{"formula": "α-cristobalite SiO2(101) at a surface fluorine coverage of 4.9 nm⁻²", "case": "C atom (in C6H18N3Zr; bonded to 3 H and N; one of 6 alike) of reacted Zr(NMe2)4 (split into C6H18FN3Zr (with F from the slab, on O and Si) and C2H6N (on Si)), surface concentration Γ = 0.61 nm⁻²", "xc": "r²SCAN ΔSCF on r²SCAN+rVV10 geometries", "remark": "its lab check passed, but had no case like this; other products may be lower", "C 1s BE (vs. E_vac of the adsorbate-free surface, one-point calibration to experiment) [eV]": 292.04}
{"formula": "hydroxylated monoclinic HfO2(001), with 7.6 bridging OH per nm²", "case": "band of the Mo-O stretch of O bonded to Mo (one mode per cell) at the reacting site after the step O-H* + O-MoO2Cl* → (O)2MoO2* + HCl (earlier: MoO2Cl2 binds at O-H and loses Cl as HCl), 1.1 nm² cell", "xc": "r²SCAN+rVV10", "remark": "not checked against measurements; the product may have lower forms", "IR intensity per cell with the field normal to the surface [km/mol]": 120}